First-principles data

DFT-HSE06 gives Ga8GeSi7O28 (P1) a calculated VBM–CBM gap of 5.62 eV.